- 1T-SiTe2 (P-3m1), -1.2% uniaxial strain along [1-100]: r2SCAN+D3(BJ) density of states N(E) averaged over approximately EF ± 0.2 eV 0.384 states/eV per atom, mean Fermi velocity ⟨vF⟩ 5.238 10⁵ m/s, total energy per atom referenced to zero strain 0.607 meV per atom, tension-positive uniaxial stress -0.629 GPa